Crystal & Symmetry & System & Theory & Remark & Result \\
\hline
the gas-phase ion-pair formation e⁻ + CrOCl4 → CrCl4⁺ + O⁻ + e⁻ & - & - & r²SCAN-D4//ωB97X-D3(BJ) & not checked against measurements & thermodynamic energy threshold E$_{thr}$ at 0 K 10.86 eV \\
α-quartz SiO$_2$ & #154 & platinum incorporated on the silicon sublattice, charge +1, spin 1/2, about C2 symmetry, nucleus: Pt with 4 O at 1.83 to 1.89 Å, part of the defect and with the most spin & DFT-HSE06 & the ground state is unsure & site spin magnetisation (Voronoi-cell integration) 0.418 electrons; atomic s spin population ρ$_s$ (PAW sphere) -0.003 electrons; spin-up minus spin-down p occupation in the atom's PAW sphere 0.016 electrons; integrated d spin density inside the atomic PAW sphere 0.356 electrons \\
hydrogen interstitial defect in a-In-Zn-O, In/Zn = 5/1 & - & H sitting 1.71 Å from the In it is bonded to, first O neighbour of H at 2.25 Å, defect in the -1 charge state & DFT-r2SCAN & a learned potential made the glass; this method's wavenumbers just missed their lab check & highest harmonic vibrational frequency of H 1776 cm⁻¹; Bader charge of H -0.31 e \\
monoclinic HfZrO$_4$ & #7 & oxygen–zirconium divacancy (V$_\text{O}$–V$_\text{Zr}$), polar orthorhombic polymorph, (001) planes occupied alternately by hafnium and zirconium, net charge -3, electron spin 1/2, at the oxygen position averaging 2.11 Å from 1 Hf and 2 Zr, symmetry close to C1 & r²SCAN on HSE06 geometries & - & spin population summed over all Hf atoms 0.34 electrons; spin population summed over all O atoms 0.35 electrons; spin population summed over all Zr atoms 0.31 electrons \\
fluorinated alpha-Al$_2$O$_3$(0001), 15.3 F/nm² & - & ligand transfer F* + SiCl3(CH3) → Cl* + SiFCl2(CH3), which hands Cl to a top Al atom (originally bonded to 3 O and 3 F), 1.37 nm² surface cell & RPBE//r²SCAN+rVV10 & not checked against measurements; a surface atom is also pulled from its site; the product has a lower form & net reaction energy including product desorption, relative to the separated reactants 1.51 eV; desorption energy (E$_{des}$) of the gas-phase product -0.19 eV \\
gaseous ZnH(tBu) & - & name: (tert-butyl)hydridozinc & B2GP-PLYP-D3(BJ)//ωB97X-D3(BJ) & not checked against measurements & vertical ionization potential 8.65 eV; adiabatic ionization potential 7.99 eV \\
loss of one Cl atom from adsorbed SiClCH2CHCH2 to the Ni/Si-terminated NiSi(111) surface, leaving SiCH2CHCH2* and Cl* & - & - & rev-vdW-DF2 & this method missed its lab check; the surface itself rearranges & activation energy from the adsorbed reactant 0.27 eV \\
Re(0001) whose terrace holds 1.0 Br atoms per nm² & - & etch step *ReBr2 + *Br → ReBr3(g) (the Re is an adatom, and takes Br from the terrace), 1.05 nm² surface cell & rev-vdW-DF2//r²SCAN+rVV10 & not checked against measurements; the initial surface has a lower form & surface reaction energy before product desorption 1.02 eV; energy change to the adsorbed product in its lowest-energy binding mode found 0.88 eV \\
anatase TiO$_2$ co-doped with 2 Ga and 1 W on Ti sites per 16 formula units & - & lowest-energy configuration found, relaxed to zero stress, space group P$\bar{4}$m2, parent anatase axes with a ≤ b & DFT-PBEsol & not checked against measurements & lattice parameter along the a axis 3.769 angstrom; lattice parameter b 3.769 angstrom; unit-cell dimension c 9.641 angstrom; unit-cell volume per formula unit (V/Z) 34.23 Å3 \\
substitutional N at the Ir site 0.8 Å below the Si-terminated IrSi(011) surface & - & lattice constants ordered b < a < c, nitrogen displaced from the site upon relaxation & rev-vdW-DF2 & run without spin, though it may be magnetic & h_N above the clean-surface top atomic plane -0.28 angstrom; Δr(N) relative to the lattice site 1.42 angstrom; nearest-neighbor N–Si distance 1.74 angstrom; nearest-neighbor N–Ir distance 2.01 angstrom; Bader charge on N -1.74 e; maximal displacement magnitude among host atoms 0.32 angstrom \\
ZrO$_2$, tetragonal, S.G. P42/nmc & - & +3% biaxial strain relative to the polar phase's (011) plane, lowest-energy orientation for this phase & DFT-PBEsol & not checked against measurements; the tetragonal cell is distorted, and is tetragonal only on average & tr(ε$_∞$)/3 5.44 \\
gaseous RuBr3 & - & name: ruthenium tribromide & binary-encounter-Bethe (BEB) theory on Hartree-Fock orbitals with an ωB97M-V threshold & not checked against measurements; Hartree-Fock's electronic state may differ from DFT's & σ$_{max}$ (total electron-impact ionization) 15.9 Å²; electron ionization (EI) cross-section peak energy 65 eV \\
cyclo[C(CH(CH$_2$)$_2$)CCHC(CH$_3$)(O)CCH]* → cyclo[C(CH(CH)(CH$_2$))CCHC(CH$_3$)(O)CCH]* + H* on Ru(10$\bar{1}$5) & - & - & harmonic transition-state theory on optB88-vdW//rev-vdW-DF2 & the same calculation in rev-vdW-DF2 missed its lab check on barriers & decadic logarithm of the forward rate coefficient in s⁻¹ at 200 °C 8.6; decadic logarithm of the forward rate coefficient in s⁻¹ at 300 °C 9.3; decadic logarithm of the forward rate coefficient in s⁻¹ at 400 °C 9.9; log10(k$_{rev}$/s⁻¹) at 300 °C, per site at unit coverages 5.4 \\
amorphous-phase InGaZnO$_4$ & - & In atom (bonded to 6 O at 2.06 to 2.41 Å), undefected host, quenched structure no. 3 & DFT-r2SCAN & such values missed their lab check, which had only other elements; a learned potential made the glass; the sign means little, as η is near 1 & ¹¹⁵In nuclear quadrupole coupling constant (C_Q) -286 MHz; electric-field-gradient (EFG) asymmetry η 0.90 \\
non-crystalline In–Ga–Zn oxide with [In]:[Ga]:[Zn] = 2:1:1 & - & O atom (of a hydroxyl; neighbours Zn at 1.97 Å (which has 4 O), In at 2.23 Å (6 O), In at 2.30 Å (5 O); H at 0.987 Å; 0.99 Å from the defect) at interstitial H (charge -1; as a hydroxyl; nearest metals Zn at 2.5 Å, Ga at 2.8 Å, In at 2.8 Å, In at 3.0 Å and In at 3.0 Å) & HSE06 ΔSCF on r²SCAN geometries & a learned potential made the glass; it may ionize in a larger cell; metals trap two of the electrons, and in HSE06 such forms are almost never as stable as charge +1; without the cell's charged background, about 0.2 eV higher per unit of positive charge & O 1s binding energy relative to the average for oxygen in the defect-free film 0.58 eV \\
amorphous HfO$_2$ with 6.7 F/nm² & - & reaction Hf* + 4 F* + 3 Sn(acac)2(g) → Hf vacancy + HfF(acac)3(g) + 3 SnF(acac)(g) at a top Hf atom (originally bonded to 5 F and 1 O), 1.19 nm² surface cell & ωB97M-V//r²SCAN+rVV10 & r2SCAN+rVV10 missed its lab check on which materials etch; one patch of a glass that a learned potential made; the surface is metastable, as it has a lower form & overall reaction energy per removed atom 3.49 eV \\
orthorhombic Mo$_2$C & #60 & vacancy-mediated migration of nickel, substituting for Mo, with an Mo vacancy partner, cell setting a < c < b & DFT-r2SCAN & - & Q$_B$(Ni, TS) from Bader charge analysis 0.18 e; magnetic moment of Ni at the transition state 0.0 μB; defect relaxation volume in the saddle-point configuration -9.8 Å3; minimum Ni-C distance at the transition state 1.90 angstrom; minimum Ni-Mo distance at the transition state 2.47 angstrom \\
2×1-reconstructed Ge(100) with OH and H sharing each dimer and no alternation of the OH side along the row & - & reaction O-H* + MoO2Cl2 → O-MoO2Cl* + HCl (first ligand exchange), 1.28 nm² surface cell & HSE06-D3(BJ)//r²SCAN+rVV10 with a ωB97M-V cluster correction & not checked against measurements & ΔE$_{ads}$ before reaction (negative if bound) -1.32 eV; overall reaction energy, from separated reactants to separated products -0.61 eV; E(adsorbed products) − E(separated reactants), before desorption -0.84 eV; E$_{des}$ of the gaseous product 0.23 eV \\
gas-phase electron–GaCl(OH) collision process yielding the Ga(OH)⁺ fragment ion, a neutral Cl atom and 2 free electrons & - & - & ωB97M-V//ωB97X-D3(BJ) & not checked against measurements & thermodynamic energy threshold E$_{thr}$ at 0 K 11.71 eV \\
rutile TiO$_2$ & - & hydrogen at an interstitial site & r²SCAN with HSE06 band edges + a polaron self-interaction correction & such peaks were too low in GaN; not checked against measurements & E$_{em}$ (radiative h⁺ capture, initial charge 0) 2.55 eV \\
nickel at the coincidence-lattice interface of copper (111) with the tantalum-terminated (0001) face of WC-type TaN & - & on the most strongly compressed Cu site, 0.66 nm²/solute, 4:3 matched surface cells, rotated 30°, TaN strained by -0.6%/-0.6% & DFT-r2SCAN & not checked against measurements; an idealized interface, with no sites tried inside the TaN & E$_{seg}$ vs. substitutional solute in bulk Cu (E$_{seg}$ < 0: segregation favored) 0.00 eV \\
reaction of OH⁻ with GeH(GeH$_3$)$_2$-H (a germanium cluster model) in water that breaks the Ge–H bond & - & no further explicit waters, etchant at 1 mol/L, direct path with no adduct & B3LYP-D4/C-PCM & this method missed its lab check; rough, as its top isn't a saddle; with so few waters the separated reactants lie too high, so the etchant seems too reactive; ωB97M-V's barriers for Ge and SiGe are far above those from measured etch rates & Gibbs free energy at 25 °C of the upper point relative to the lower point (points taken from the ωB97M-V barrier) 97.0 kJ/mol \\
Ru_Al substitutional defect at the RuAl(110)/Ti(0001) coincidence-lattice interface & - & substituting on the most open Al site, one antisite atom per 1.26 nm², matched at 10:18 surface cells, rotated by 5.3°, Ti strained by -2.2% and -4.2% & DFT-r2SCAN & not checked against measurements; an idealized interface, with no sites tried inside the Ti; a lower structure may exist; a lower, rearranged form isn't counted & bulk-to-segregation-site energy difference for the solute, substitutional in bulk RuAl as reference (negative = exothermic segregation) -0.39 eV \\
post-reaction complex of the silylation TaF$_5$ + SiHCl$_3$ → Ta(SiCl$_3$)F$_4$ + HF in the gas phase & - & spin-zero state & PBE0-D3(BJ)//ωB97X-D3(BJ) & not checked against measurements & H$_{rel}$ (298 K, separated reactants as zero) 119.0 kJ/mol \\
single chromium adatom on suspended monolayer WSe$_2$ (1H polytype) without defects & - & - & rev-vdW-DF2 on r²SCAN+rVV10 geometries & the same calculation in r2SCAN+rVV10 missed its lab check & E$_b$ at the lowest-energy site, relative to the free atom (positive = bound) 0.89 eV; relative energy of the permeation transition state (reference: isolated atom) 1.11 eV \\
diamond cubic Si & Fd-3m & interstitial Ge, charge +1, spin 1/2, about C3v symmetry, nucleus: Ge with 7 Si at 2.46 to 2.71 Å, part of the defect and with the most spin & r²SCAN on HSE06 geometries & this charge is never the stable one; probably depends on the cell's size; the isotropic part lacks core polarization & isotropic ⁷³Ge hyperfine constant -4.31 MHz; anisotropic ⁷³Ge hyperfine coupling constant b (A∥ = a + 2b) -10.0 MHz \\
atomic S on the Co/Si-terminated CoSi(100) surface & - & 1.3 S atoms/nm², most stable site & rev-vdW-DF2 & this method missed its lab check on pure metals; the clean slab may be magnetic & ΔE_S = E(S*) − E(*) − [E(H$_2$S, gas) − E(H$_2$, gas)] -1.47 eV \\
the gas-phase protolysis WF6 + HI → WF5I + HF & - & - & r²SCAN-D4//ωB97X-D3(BJ) & the same calculation in ωB97M-V missed its lab check on transition metals' reaction enthalpies & enthalpy change of the reaction at 298 K 60.7 kJ/mol \\
beta-Si$_3$N$_4$ & #176 & zinc incorporated on the silicon sublattice, charge 0, spin 1, about Cs symmetry, nucleus: Zn with 4 N at 1.89 to 1.99 Å, part of the defect, 1.95 Å from the atom with the most spin & DD-PBE0 on HSE06 geometries & - & site spin magnetisation (Voronoi-cell integration) 0.024 electrons \\
clean (001) face of TiSi$_2$ in the C54 structure & - & Mo atom (bonded to 6 F, and to 2 Si of the surface) of intact adsorbed MoF6, θ = 0.64 nm⁻² & r²SCAN ΔSCF on r²SCAN+rVV10 geometries & its lab check passed, but had no case like this; the thin slab distorts; the surface is metastable, as it has a lower form; partly dissociated, with a bond stretched by over 18%; its calibration, in a metal, may not carry over; at best metastable, as a reacted form is lower; a bond of the surface opens; less sure for a transition metal in a compound & Mo 3d5/2 BE (vs. E$_F$, one-point calibration to experiment) 229.13 eV \\
layered hexagonal Ga$_{0.75}$Sc$_{0.25}$N alloyed with In (16.7% of the cation sublattice), flat layers imposed & - & unstressed, disorder represented by a single Ga$_{28}$Sc$_{12}$In$_8$N$_{48}$ quasirandom cell & HSE06 on r²SCAN+rVV10 geometries & this method missed its lab check & computed band gap (counting any defect levels) 2.4 eV \\
cubic C & #227 & As substituting for C at the Lomer dislocation, Burgers vector 1/2⟨110⟩, line along ⟨110⟩, glide plane (001), core structure: 5/7 ring, one defect per 10.1 Å of line & HSE06 on r²SCAN geometries & the same calculation in r2SCAN missed its lab check in Si; the crystal between the cell's cores is strongly sheared & binding energy to the dislocation (positive = attractive) at a Fermi level 0.03 eV above the VBM 4.99 eV; binding energy to the dislocation (positive = attractive) at a Fermi level 4.49 eV above the VBM 7.36 eV \\